When Sn₂As₂Te₅ in P3̄m1 is calculated with vdW-DF-cx, the ρ_calc is 6.54 g/cm^3 and the formation energy with respect to competing phases is 17 meV/atom. When Ag₂HgGeSeS₃ in Cm is calculated with r2SCAN, the ρ_calc is 5.77 g/cm^3, the formation energy with respect to competing phases is 12 meV/atom and the atomization energy per atom is 2.95 eV atom⁻¹. We ran r2SCAN on Y4ZrRh5 in P4/mmm and found that its ρ_calc is 8.18 g/cm^3, its formation energy with respect to competing phases is 7 meV/atom, its atomization energy per atom is 5.80 eV atom⁻¹ and its electronic DOS g(EF) is 0.51 per eV per atom. When ScAg₂Sn in P4/mmm is calculated with r2SCAN, the ρ_calc is 7.92 g/cm^3, the formation energy with respect to competing phases is 98 meV/atom, the atomization energy per atom is 3.53 eV atom⁻¹ and the electronic DOS g(EF) is 0.49 per eV per atom. When Mg₂Si₄₅B in R3 (non-spin-polarized) is calculated with r2SCAN, the ρ_calc is 2.11 g/cm^3, the atomization energy per atom is 4.45 eV atom⁻¹ and the electronic DOS g(EF) is 0.131 per eV per atom. When germanium ditelluride (GeTe₂) in P3̄m1 is calculated with vdW-DF3-opt2, the ρ_calc is 6.56 g/cm^3, the formation energy with respect to competing phases is 79 meV/atom and the electronic DOS g(EF) is 0.59 per eV per atom. When Hf3TiN2 in C2/m is calculated with r2SCAN, the ρ_calc is 11.54 g/cm^3, the formation energy with respect to competing phases is 52 meV/atom, the atomization energy per atom is 6.90 eV atom⁻¹ and the electronic DOS g(EF) is 0.48 per eV per atom. When Zr2TiN in Immm is calculated with PBEsol, the ρ_calc is 6.17 g/cm^3, the formation energy with respect to competing phases is 33 meV/atom and the electronic DOS g(EF) is 0.75 per eV per atom. When monoclinic copper germanium sulfide in Cc is calculated with r2SCAN+rVV10, the ρ_calc is 4.54 g/cm^3, the formation energy with respect to competing phases is 8 meV/atom and the atomization energy per atom is 4.00 eV atom⁻¹. In experiments on it, the density is 4.36 g/cm³. We ran r2SCAN on tau-Ti₂Co₂₁B₆ and found that its ρ_calc is 8.22 g/cm^3, its formation energy with respect to competing phases is 50 meV/atom, its atomization energy per atom is 5.25 eV atom⁻¹ and its electronic DOS g(EF) is 0.79 per eV per atom. When LaNiB₃O₇ in Cmme is calculated with r2SCAN+U, the ρ_calc is 5.19 g/cm^3 and the formation energy with respect to competing phases is -26 meV/atom. When Nb₁₀Ge₆B in P3̄1m is calculated with r2SCAN, the ρ_calc is 8.37 g/cm^3, the atomization energy per atom is 6.13 eV atom⁻¹ and the electronic DOS g(EF) is 0.403 per eV per atom.